Formula & Space group & Theory & Result \\
\hline
Li6Br5Cl & C2/m & r²SCAN & mean Bader charge (Li) 0.91 e; mean Bader charge (Br) -0.91 e; mean Bader charge (Cl) -0.93 e \\
VCo3In2 & P4/mmm & r²SCAN & mean Bader charge (V) 1.01 e; mean Bader charge (Co) -0.50 e; mean Bader charge (In) 0.24 e \\
Ba₂FeInO₅ & Imma, orthorhombic & r2SCAN+U & mean Bader charge (Ba) 1.56 e; mean Bader charge (Fe) 1.72 e; mean Bader charge (In) 1.93 e; mean Bader charge (O) -1.35 e \\
Na₂BaCaCl₆ & R3, rhombohedral & r2SCAN+rVV10 & mean Bader charge (Na) 0.88 e; mean Bader charge (Ba) 1.63 e; mean Bader charge (Ca) 1.61 e; mean Bader charge (Cl) -0.83 e \\
Mn3B2 & P4/mbm & r²SCAN & mean Bader charge (Mn) 0.54 e; mean Bader charge (B) -0.80 e \\
Au₂Zn & Immm, orthorhombic & r²SCAN & mean Bader charge (Au) -0.34 e; mean Bader charge (Zn) 0.68 e \\
C₁₅H₁₄N₂O₄ & C2/c, monoclinic & r2SCAN+rVV10 & mean Bader charge (C) 0.42 e; mean Bader charge (H) 0.08 e; mean Bader charge (O) -1.19 e; mean Bader charge (N) -1.29 e \\
C₁₃H₁₈N₂OS & Cc, monoclinic & r2SCAN+rVV10 & mean Bader charge (C) 0.21 e; mean Bader charge (H) 0.06 e; mean Bader charge (O) -1.16 e; mean Bader charge (N) -1.28 e; mean Bader charge (S) -0.12 e \\
C₁₂H₁₄Cl₂N₂Pd & P1̄, triclinic & r2SCAN+rVV10 & mean Bader charge (N) -1.27 e; mean Bader charge (H) 0.08 e; mean Bader charge (Pd) 0.73 e; mean Bader charge (C) 0.15 e; mean Bader charge (Cl) -0.57 e \\
Ag₃VO₄ & Pmn2₁, orthorhombic & r²SCAN & mean Bader charge (Ag) 0.67 e; mean Bader charge (V) 2.21 e; mean Bader charge (O) -1.06 e \\
Cs₅SbS₄F₂ & Amm2, orthorhombic & r2SCAN+rVV10 & mean Bader charge (Cs) 0.85 e; mean Bader charge (Sb) 1.68 e; mean Bader charge (S) -1.03 e; mean Bader charge (F) -0.89 e \\
EuTiV₂O₈ & C2, monoclinic & r²SCAN & mean Bader charge (Eu) 1.88 e; mean Bader charge (Ti) 2.37 e; mean Bader charge (V) 2.26 e; mean Bader charge (O) -1.09 e \\
Cs3Na2I5 & Immm & r2SCAN+rVV10 & mean Bader charge (Cs) 0.81 e; mean Bader charge (Na) 0.86 e; mean Bader charge (I) -0.83 e \\
Na₄AgVCl₈ & Cmmm, orthorhombic & r2SCAN+U+rVV10 & mean Bader charge (Na) 0.88 e; mean Bader charge (Ag) 0.61 e; mean Bader charge (V) 1.77 e; mean Bader charge (Cl) -0.74 e \\
NiInSb & F4̄3m, cubic & r²SCAN & mean Bader charge (Ni) -0.37 e; mean Bader charge (In) 0.55 e; mean Bader charge (Sb) -0.18 e \\
Mg₃Se₂S & Cc, monoclinic & r2SCAN+rVV10 & mean Bader charge (Mg) 1.66 e; mean Bader charge (Se) -1.65 e; mean Bader charge (S) -1.69 e \\
Ag2FeSnS4 & I-42m & r²SCAN & mean Bader charge (Ag) 0.44 e; mean Bader charge (Fe) 1.09 e; mean Bader charge (Sn) 1.53 e; mean Bader charge (S) -0.88 e \\
K3GaF6 & P21/c & r²SCAN & mean Bader charge (K) 0.90 e; mean Bader charge (Ga) 2.19 e; mean Bader charge (F) -0.81 e \\
ScTc2O8Cl & P-3m1 & r²SCAN & mean Bader charge (Sc) 2.22 e; mean Bader charge (Tc) 2.65 e; mean Bader charge (O) -0.86 e; mean Bader charge (Cl) -0.63 e \\
PdPt₄Au₂ & Cmmm, orthorhombic & r²SCAN & mean Bader charge (Pd) 0.14 e; mean Bader charge (Pt) -0.04 e; mean Bader charge (Au) 0.02 e \\
Nd2Co3Ge5 & Ibam & r²SCAN & mean Bader charge (Nd) 1.53 e; mean Bader charge (Co) -0.36 e; mean Bader charge (Ge) -0.40 e \\
SnO & Cmce, orthorhombic & r2SCAN+rVV10 & mean Bader charge (Sn) 1.33 e; mean Bader charge (O) -1.33 e \\
C₆H₈ClNO₂ & P1̄, triclinic & r2SCAN+rVV10 & mean Bader charge (C) 0.37 e; mean Bader charge (H) 0.28 e; mean Bader charge (O) -1.19 e; mean Bader charge (N) -1.36 e; mean Bader charge (Cl) -0.75 e \\
Sr₄Nb₂O₉ & P1, triclinic & r²SCAN & mean Bader charge (Sr) 1.62 e; mean Bader charge (Nb) 2.71 e; mean Bader charge (O) -1.32 e \\